Calculated properties

Formula, Space group, System, Theory, Remark, Result
initial complex formed between IrH(PF3)3 and CH3CH2I in the gas phase before the oxidative-addition step that yields IrH(C2H5)I(PF3)3, -, spin-zero state, PW6B95-D3(BJ)//ωB97X-D3(BJ), not checked against measurements, enthalpy at 298 K relative to the separated reactants -72.8 kJ/mol
amorphous InGaZnO4 of low density (5.24 g/cm³), -, "O atom (neighbours Ga at 1.81 Å (which has 4 O), Ga at 1.86 Å (4 O), Zn at 2.00 Å (4 O)), defect-free, quenched sample 8, 1 eV broadening, energy scale calibrated to ZnO's measured peak", r2SCAN with a full core hole, such values missed their lab check; a learned potential made the glass, onset of the O K-edge absorption (where the cross-section reaches 0.25 Mb) 532.72 eV; centroid of the O K-edge absorption (over 528 to 548 eV) 538.67 eV; peak energy of the O K-edge absorption (1st of 2 peaks) 535.1 eV; peak energy of the O K-edge absorption (2nd of 2 peaks) 539.0 eV
fluorinated m-ZrO2(001) (7.5 bridging F nm⁻²), -, "recoil ejection of ZrF from the surface, 12.28 eV recoil along the outward surface normal applied to ZrF as a unit, bridging ligands included, 4 Zr-O, 1 Zr-F and 1 F-Zr surface bonds, Zr 1.14 Å beneath the topmost atom, 1.07 nm² supercell, T = 0 K, single MD trajectory, fragment taken as the kicked atoms with any ligands carried along, less any that detached", r2SCAN molecular dynamics, "may be off, as the trajectory didn't conserve energy well", magnetic moment within the departing fragment's atomic spheres (at 149.72 fs) 0.00 μB; magnetic moment within the departing fragment's atomic spheres (at 212.71 fs) 0.00 μB
Ir, Fm-3m, "Mn_Ir-H_i pair, cell with 108 lattice sites, defect–defect distance 1.98 Å, 4 bridging host atoms, H 5-fold coordinated to Ir", PBEsol on rescaled r2SCAN geometries, not checked against measurements, binding energy (positive if they attract) 0.162 eV
α-quartz SiO2, P3221, "Tc on Si's site, net spin 3 μB at charge -2 and 4 μB at charge -3, in a metastable form at charge -2", HISS, an unsure charge correction; such values missed their lab check, vertical photoionization energy (electron release from charge -3) 2.60 eV; vertical emission energy if radiative (hole capture at charge -3) 6.37 eV
polar orthorhombic HfO2, Pca2_1, "O_i, charge state 0, 3-fold coordinated O site, C1 symmetry", HSE06 at r2SCAN's lattice, -, bond length O-O (at the defect) 1.421 Å
sapphire (Al2O3), -, "La_Al–O_i center, defect charge -1, electron spin 1/2, point symmetry ~C1", HSE06, this charge is never the stable one, net spin on all the Al atoms -0.02 electrons; net spin on all the La atoms 0.00 electrons; net spin on all the O atoms 1.02 electrons
wurtzite ZnO, P63mc, "S on O's site next to a vacancy of Zn, charge 0, Cs symmetry, local vibrational mode: the 3rd highest of 4 found about its light atoms, in a phonon gap", r2SCAN, -, share of the mode's kinetic energy (on an O 1.75 Å from the defect's S) 0.56; share of the mode's kinetic energy (on the defect's S) 0.31; share of the mode's kinetic energy (on a Zn 2.35 Å from the defect's S) 0.02; angle of the motion from the c axis (for the defect's S) 89 degrees
the gas-phase protolysis AlH(CH3)Cl + H2 → AlH2Cl + CH4, -, -, transition-state theory with Eckart tunneling on ωB97M-V//ωB97X-D3(BJ), this method missed its lab check on rates, "log10 of the reaction probability per collision (100 °C, high-pressure limit) -20.8; log10 of the reaction probability per collision (200 °C, high-pressure limit) -17.3; log10 of the reaction probability per collision (300 °C, high-pressure limit) -15.0; log10 of the reaction probability per collision (400 °C, high-pressure limit) -13.3"
"(2×2)-O/Ru(0001) (0.25 ML, hcp hollow)", -, "surface Ru atom (bonded to 9 Ru, and to I of the adsorbate; 1.2 Å below the adsorbate-free surface's top heavy atom; one of 3 alike) beside intact adsorbed SiI4, adsorbate coverage of 0.99 per nm²", PBEsol ΔSCF on r2SCAN+rVV10 geometries, "its lab check passed, but had no case like this; at best metastable, as a reacted form is lower", "core-level Ru 3d5/2 binding energy (from the Fermi level, calibrated to one measured line) 279.68 eV; core-level Ru 3d5/2 binding-energy shift (relative to the substrate's own line) -0.31 eV"
dissociation of adsorbed CH3CH2CH2CH2 to adsorbed CH3CH2CH2CH and H on Sc/Si-terminated ScSi(010) (unit cell with c < a < b), -, -, harmonic transition-state theory on r2SCAN+rVV10//rev-vdW-DF2, the same calculation in rev-vdW-DF2 missed its lab check on barriers, "log10 of the forward rate constant in s⁻¹ (200 °C) -4.5; log10 of the forward rate constant in s⁻¹ (300 °C) -1.5; log10 of the forward rate constant in s⁻¹ (400 °C) 0.7; log10 of the backward rate constant in s⁻¹ (300 °C, per site at unit coverages) 4.2"
4H-SiC, P6_3mc, "C_Si–Sc_Si center, lowest-energy structure taken separately for each charge", r2SCAN, not checked against measurements, "relaxation volume (charge 0) 4.3 Å³; slope of the formation energy with tensile biaxial strain in the (001) plane (charge 0) -212 meV/%; slope of the formation energy with tensile strain under uniaxial stress along [100] (charge 0, minimum over orientations) -134 meV/%; slope of the formation energy with tensile strain under uniaxial stress along [100] (charge 0, maximum over orientations) 14 meV/%"
reaction Rh(acac)(cod)* + O* → Rh(CH3C(O)CHC(CH2)O)(cod)* + OH* on Rh(100), -, "acac: acetylacetonate, cod: 1,5-cyclooctadiene", optB88-vdW//rev-vdW-DF2, the same calculation in rev-vdW-DF2 missed its lab check, activation barrier from the separately adsorbed reactants 1.01 eV
InAs, F-43m, "stretched along [100] with all other stress components relaxed to a constant 2 GPa hydrostatic tension, stress and strain in excess of their hydrostatic values", PBEsol, not checked against measurements, ideal tensile strength (first peak of the true stress) 12.3 GPa; engineering tensile strain at the peak stress 32.5 %
"thermal ALD of TaN on N-terminated ε-TaN(10-11) from Ta(CH3)3Cl2, then H2, then NH3", -, "doses: 10 Pa for 2 s then 100 Pa for 10 s then 100 Pa for 10 s, with 5 s purges", a mean-field microkinetic model on optB88-vdW//rev-vdW-DF2 (worse than guessing on published processes), "this model missed its lab check; the model lacks some of a nitride's states, so a lack of growth may be false; growth from the precursor alone may be false; the model has no sink for the precursor's carbon, so any that stays limits growth; no growth of TaN, with solid C favoured; that may be false, as this functional puts deposition too far uphill", net N growth per cycle (100 °C) 0.00 atoms/nm²; net Ta growth per cycle (100 °C) 0.00 atoms/nm²
H transfer from adsorbed CH3CH2CH2N(CH3)CH3 to the Ni/Si-terminated NiSi(010) surface (unit cell with b < a < c) to give CH3CHCH2N(CH3)CH3* and H*, -, -, r2SCAN+rVV10//rev-vdW-DF2, not checked against measurements, reaction energy (each species adsorbed separately) -0.89 eV
reaction MoH2(EtCp)2* → MoH2(EtCp)* + (EtCp)* on Mo(110) precovered with 1.7 (EtCp) per nm², -, lateral cell area: 1.75 nm², RPBE//rev-vdW-DF2, "only an estimate, as no saddle converged", "energy of the transition state relative to the gas-phase reactant 0.35 eV; energy of the transition state less that on the clean surface, both relative to the gas 2.10 eV"
Ru substituting for Co at the coincidence interface of Si-terminated CoSi2(111) with Ru(0001), -, "most strongly compressed Co site, area per solute 0.86 nm², surface cells matched 7:13, θ = 5.2°, ε(Ru) = 2% and 2%", r2SCAN, "not checked against measurements; an idealized interface, with no sites tried inside the Ru", segregation energy from a substitutional site in bulk CoSi2 (negative if bound) -0.33 eV
HfZrO4, Pc, "W_Hf–H_i center, polar orthorhombic phase, Hf and Zr in alternate (001) planes, charge -1, spin 1, about C1 symmetry, nucleus: W with 1 H at 1.70 Å and 6 O at 2.05 to 2.20 Å, part of the defect and with the most spin", DD-PBE0 on HSE06 geometries, -, net spin on the atom (in its Voronoi cell) 1.442 electrons
AuAl2, Fm-3m, -, r2SCAN, not checked against measurements, bulk ballistic conductance per area at 300 K (along [011]) 0.712 ×10¹⁵ S/m²
a-InGaZnO (In:Ga:Zn = 2:3:1), -, nearest metal to an H on metal at interstitial H (charge -1), r2SCAN ΔSCF, "not checked against measurements; a learned potential made the glass; without the cell's charged background, about 0.2 eV higher per unit of positive charge; some sites aren't minima in HSE06; some sites include a lasting rearrangement of the glass; most sites probably have a lower form", "core-level In 3d binding-energy shift (relative to its element's mean in the defect-free film, mean over 11 sites where that is In) -0.08 eV; core-level In 3d binding-energy shift (relative to its element's mean in the defect-free film, lowest of 11 sites where that is In) -0.54 eV; core-level In 3d binding-energy shift (relative to its element's mean in the defect-free film, highest of 11 sites where that is In) 0.59 eV; core-level In 3d binding-energy shift (relative to its element's mean in the defect-free film, mean over the 5 sites where it's bonded to 4 O and 1 H) 0.00 eV; core-level In 3d binding-energy shift (relative to its element's mean in the defect-free film, mean over the 6 sites where it's bonded to 5 O and 1 H) -0.15 eV"
wurtzite GaN, P6_3mc, "Al_Ga–Be_Ga center, spin-polarized, total moment 1 μB at charge state 0 and 0 μB at charge state -1", r2SCAN, one charge would lose its carrier to a band, mass-weighted displacement ΔQ between the charge states (0/-1) 2.35 amu^½ Å; largest displacement of an atom between the charge states (0/-1) 0.41 Å
reaction Si2H6* → 2 SiH3* on Si-terminated IrSi(011) (axes b < a < c) precovered with 4.4 PF3 per nm², -, lateral cell area: 1.57 nm², rev-vdW-DF2, "this method missed its lab check on clean surfaces' barriers; an adsorbed state may be short-lived; only an estimate, as no saddle converged; further bonds break past the saddle", reverse activation barrier from the separately adsorbed products 2.20 eV
α-quartz GeO2, -, "Hf_Ge–Hf_Ge center, charge +1, spin 1/2, about C1 symmetry, nucleus: O with 1 Ge at 1.74 Å and 1 Hf at 1.94 Å, 2.54 Å from the atom with the most spin", DD-PBE0 on HSE06 geometries, "a lower, rearranged state exists", isotropic ¹⁷O hyperfine coupling a -22.0 MHz; axial ¹⁷O hyperfine coupling b (A∥ = a + 2b) -13.6 MHz; quadrupole coupling eQVzz/h of ¹⁷O -4.77 MHz; net spin on the atom (in its Voronoi cell) 0.074 electrons
amorphous GeSe2 network, -, "reaction Ge-Se + HCl → Ge-Cl + H-Se of one molecule with one Ge-Se bond, attack on Ge bonded to 4 Se, cleaving one 2.4 Å bond to Se that bridges 2 Ge at 79°, site chosen for low product energy", PBE0-D3(BJ) on r2SCAN+rVV10 geometries, "barely checked against measurements; a learned potential made the glass; probably about 0.2 eV too low, to judge by coupled cluster on molecules; the highest of 3 saddles", transition-state energy (relative to the free gas and the empty glass) 0.52 eV; activation barrier (from the molecule's lowest state beside the bond) 0.96 eV
cleavage of the Si–N bond by aqueous HF2⁻ in the SiF3-NHBH2 cluster model of SiBN, -, "microsolvated by 3 extra waters, 1 mol/L etchant, associative route", PBE0-D3(BJ)/SMD//B3LYP-D4, "this method missed its lab check; in ωB97M-V/SMD it lies below a neighboring minimum, so is no barrier from that side", "Gibbs energy of the second transition state relative to the separated reactants (H transfer, 25 °C) 31.7 kJ/mol; Gibbs energy of the third transition state relative to the separated reactants (Si-O forms and Si-N breaks, 25 °C) 28.1 kJ/mol"
"aniline adsorbed on bare Ge(111), with adatoms and rest atoms (2×2)", -, "undissociated, 0.60 molecules/nm²", ωB97M-V//r2SCAN+rVV10, the same calculation in r2SCAN+rVV10 missed its lab check; a bond of the surface opens, adsorption energy (negative if bound) -1.18 eV
gas-phase abstraction channel Ir(EtCp)(CO)2 + OH → Ir(cyclo[C(CHCH3)CHCHCHCH])(CO)2 + H2O, -, -, PW6B95-D3(BJ)//ωB97X-D3(BJ), the same calculation in ωB97M-V missed its lab check on activation energies, "activation enthalpy at 298 K (from separated reactants, doublet path) -25.5 kJ/mol"
"bare Si0.5Ge0.5(100), with buckled dimers (p(2×2))", -, "surface Si atom (bonded to Si and 2 Ge, and to F of the adsorbate; 0.5 Å below the adsorbate-free surface's top heavy atom; one of 2 alike) beside reacted WF6 (split into F5W (on Ge and Si) and F (on Si)), coverage 0.82 per nm²", HSE06 ΔSCF on r2SCAN+rVV10 geometries, "its lab check passed, but had no case like this; one random arrangement of the alloy; other products may be lower; less sure, as electrons probably drifted into a level that the hole pulls down", "core-level Si 2p3/2 binding energy (from the vacuum level of the adsorbate-free surface, calibrated to one measured line) 105.29 eV; core-level Si 2p3/2 binding-energy shift (relative to the substrate's own line) 1.07 eV"
luzonite Ga3AlAs4, -, "O_i, alloy with ordered site occupancies", r2SCAN with HSE06 band edges, a lower state may be missing, highest stable charge 0.00 e; lowest stable charge -2 e
interstitial Ga near the interface of amorphous Al2O3 on amorphous InGaZn4O7, -, "0.2 Å into the amorphous Al2O3 from interface 1, bonded to 4 O at charge +3, bonded to 3 O + 2 Zn at charge +1", HISS, one site in one model; a metastable level in HSE06; not converged with the cell's size; the same calculation in HSE06 missed its lab check, transition level above valence band of amorphous InGaZn4O7 (+2/+1) 2.32 eV
TiAlN2, I41/amd, "B trapped at a vacancy of N, B next to 3 Ti and 3 Al", r2SCAN, -, shortest B-Ti distance 2.06 Å; shortest B-Al distance 2.07 Å; distance of B from the nearest ideal N site (a vacated one) 0.08 Å